The (100) surface of Cd2ZnS2Se (space group I-4m2) (6.1 Å film) was studied in HSE06@PBE, where its conduction band minimum below the vacuum level equals 3.8 eV. The (11-20) surface of LiNbO2 (space group P63/mmc) (7.2 Å film) was studied in PBE, where its conduction band minimum below the vacuum level equals 2.6 eV. Within optB88-vdW, an atomically thin sheet of Hf₂S₆Zr (space group R3̄) (1 layer) is found to have a conduction band minimum below the vacuum level of 5.5 eV. An atomically thin sheet of SSbScTe₂ (space group R3m) (1 layer) was studied in PBE+D3(BJ) (remark: doubtful), where its conduction band minimum below the vacuum level equals 3.3 eV. The (0001) face of GaInO₃ (space group R3̄) (4.7 Å film) was studied in LDA, where its conduction band minimum below the vacuum level equals 4.2 eV. The (100) face of O₂Zr (space group P4₂/nmc) (3.6 Å film) was studied in TPSS, where its conduction band minimum below the vacuum level equals 2.4 eV. When O2Zr (phase not stated) is measured, the electron affinity is 2.5 eV. A (0001) thin film of In₂O₃ (about 10 Å thick, with Sc for the outermost In) was studied in PBE, where its conduction band minimum below the vacuum level equals 4.5 eV. Within PBEsol, the (110) face of O₄SiTh (space group I4₁/amd) (10.1 Å film) is found to have a conduction band minimum below the vacuum level of 2.8 eV.